Computed values

Q: What does r2SCAN meta-GGA give for Ta substituting for Mo in NbMoSi2C4 (space group P3m1) (1 in 4)?
A: The substitution energy is -1.21 eV.

Task: estimate the revTPSS result for intermetallic YPtPdIn (space group P3̄m1).
Answer: density of states within about 0.4 eV of the Fermi level 0.526 states/eV per atom

Q: What does r2SCAN meta-GGA give for the (10-10) surface of Os2B3 (space group P63/mmc) (10.1 Å film)?
A: The work function is 5.20 eV.

Q: What does HSE06@PBE give for Al₂PN(010) (space group Cm) (film thickness 10.4 Å)?
A: The computed smallest direct gap is 3.499 eV.

Q: What does r2SCAN meta-GGA give for Ti substituting for Ta (TiTa) in lithium tantalum bismuth oxide Li₂TaBiO₆ (space group R3) (site fraction 1/4)?
A: The net spin moment of the cell is 1 μB and the largest spin moment on one atom is 0.231 μB.

Task: estimate the GGA-PBEsol result for the (112̄0) face of zirconium cobalt phosphide ZrCo₂P₂ (space group P3̄m1) (film thickness 7.3 Å).
Answer: density of states within about 0.2 eV of the Fermi level 0.912 states/eV per atom

Q: What does HSE06 hybrid DFT give for Ir substituting for Ga (IrGa) in rock salt gallium mononitride (site fraction 1/27)?
A: The lattice constant a is 4.214 Å, the mean distance from the doped site to its 6 nearest neighbours is 2.124 Å and the change in volume per atom is 0.365 %.

Task: estimate the r2SCAN meta-GGA result for Nb substituting for Sn (NbSn) in ilmenite zinc tin trioxide (site fraction 1/8).
Answer: lattice constant a 5.316 Å, lattice constant c 14.08 Å, mean distance from the doped site to its 6 nearest neighbours 2.020 Å and change in volume per atom 0.801 %

Q: What does SCAN+rVV10 give for Pd substituting for Ir (PdIr) in intermetallic TiFeIrGa (space group F4̄3m) (site fraction 1/8) (remark: doubtful: it includes the strain energy of another functional's geometry)?
A: The substitution energy is 1.10 eV.

Q: What does r2SCAN meta-GGA give for monoclinic Pt₃Si(110) (film thickness 9.1 Å)?
A: The mean distance to the nearest neighbour is 2.367 Å, the distance between the film's outermost nuclei is 7.174 Å and the shortest distance between two atoms is 2.336 Å.

Q: What does HISS give for the (11-20) surface of CsIF6 (space group R-3) (12.2 Å film)?
A: The computed band gap is 5.78 eV.

Task: estimate the MACE-MPA-0 (machine-learned potential) result for Ti2Ru6C (space group Fm-3m).
Answer: energy of formation -0.31 eV/atom

Task: estimate the HSE06 hybrid DFT result for Zn₃SeTe₂(101̄0) (space group P6₃mc) (film thickness 10.9 Å).
Answer: computed smallest direct gap 2.238 eV

Task: estimate the HISS result for the neutral Pt vacancy (VPt) (next to 10 Cu and 2 Pt) in intermetallic Pt₃Cu₅ (space group Cmmm) (32-atom host supercell).
Answer: density of states within about 0.4 eV of the Fermi level 0.308 states/eV per atom

Task: estimate the N12 result for the (010) surface of Fe5Si (space group Cmmm) (17.7 Å film) (remark: doubtful: it includes the strain energy of another functional's geometry).
Answer: surface energy 3.03 J/m2

Task: estimate the BEEF-vdW result for the strontium titanium oxide Sr₂Ti₂O₅ (space group P4/mmm).
Answer: density of states within about 0.4 eV of the Fermi level 0.355 states/eV per atom

Task: estimate the r2SCAN meta-GGA result for Pb substituting for In (PbIn) in barium indium oxide Ba₃InO (space group R3̄m) (site fraction 1/7).
Answer: density of states within about 0.4 eV of the Fermi level 0.693 states/eV per atom

Task: estimate the HISS result for Sc3RhIn3Sn2 (space group P-62m).
Answer: density of states within about 0.2 eV of the Fermi level 0.259 states/eV per atom

Task: estimate the rSCAN result for intermetallic Mg₅RhAg (space group P4/mmm).
Answer: density of states within about 0.4 eV of the Fermi level 0.386 states/eV per atom

Task: estimate the HSE06 hybrid DFT result for intermetallic Mg₂ScPd(110) (space group F4̄3m) (film thickness 9.4 Å).
Answer: computed band gap 0.00 eV

Q: What does r2SCAN meta-GGA give for the (101̄1) face of magnesium beryllium nitride MgBe₂N₂ (space group P3̄m1) (film thickness 11.4 Å)?
A: The ionization energy is 4.12 eV.

Q: What does GGA-PBEsol give for Ta4VMn5 (space group P4/mmm)?
A: The bulk modulus is 258 GPa.

Q: What does HSE06 hybrid DFT give for Br substituting for O (BrO) in cubic BaMoO₃ (site fraction 1/24) (remark: doubtful: the cell isn't fully relaxed)?
A: The density of states within about 0.4 eV of the Fermi level is 0.322 states/eV per atom.

Q: What does PBEsol+SOC give for a free-standing 2D crystal of OsO₂Cl₂ (space group I4/mmm) (3 monolayers)?
A: The largest orbital moment on one atom, in size is 0.007 μB.